Computed values

formula	symmetry	case	functional	remark	result
Ba3Au2P4	C2/m	-	optPBE-vdW	doubtful	average DOS within approximately ±0.2 eV of the Fermi level 0.349 states/eV per atom
InScTe<sub>2</sub>	R-3m	-	SG4	-	average DOS within approximately ±0.2 eV of the Fermi level 0.225 states/eV per atom; avg. Fermi velocity v<sub>F</sub> 3.416 10⁵ m/s
θ-TaN	-	sheared by +2.25% between the [1-100] and [11-20] axes	optB88-vdW	-	average DOS within approximately ±0.2 eV of the Fermi level 0.029 states/eV per atom
ZnAu<sub>2</sub>Sc<sub>3</sub>	P4/mmm	-	r²SCAN	-	average DOS within approximately ±0.2 eV of the Fermi level 0.638 states/eV per atom
PbIr<sub>2</sub>Ca<sub>2</sub>	Immm	at the lattice parameters of Ca<sub>2</sub>Ir<sub>2</sub>Al	OFR2	-	average DOS within approximately ±0.2 eV of the Fermi level 0.430 states/eV per atom
CoTa	Pm-3m	biaxial ε<sub>∥</sub> = -3%, (001) plane	r²SCAN	not the ground state	average DOS within approximately ±0.2 eV of the Fermi level 0.376 states/eV per atom; avg. Fermi velocity v<sub>F</sub> 4.581 10⁵ m/s; spin polarisation near the Fermi level 43.81 %; maximum local spin moment 1.655 μ_B
MnFe	Pm-3m	-	LDA	-	average DOS within approximately ±0.2 eV of the Fermi level 1.308 states/eV per atom; avg. Fermi velocity v<sub>F</sub> 2.885 10⁵ m/s; spin polarisation near the Fermi level 48.35 %
V<sub>2</sub>NbP	Cmcm	-	LDA	-	average DOS within approximately ±0.2 eV of the Fermi level 0.617 states/eV per atom
CuCoTi<sub>2</sub>	I4/mmm	-	LDA (VWN)	-	average DOS within approximately ±0.2 eV of the Fermi level 1.211 states/eV per atom; maximum local spin moment 0.000 μ_B
Ni<sub>3</sub>MnFe	Cmcm	P = 2.5 GPa	r²SCAN	-	average DOS within approximately ±0.2 eV of the Fermi level 0.496 states/eV per atom; spin polarisation near the Fermi level -41.82 %; maximum local spin moment 3.708 μ_B
Hf3Pt	Pm-3n	-	HSE06	-	average DOS within approximately ±0.2 eV of the Fermi level 0.836 states/eV per atom
Co7Ni3	C2/m	-	r²SCAN	-	average DOS within approximately ±0.2 eV of the Fermi level 0.849 states/eV per atom; spin polarisation near the Fermi level -68.55 %; maximum local spin moment 1.935 μ_B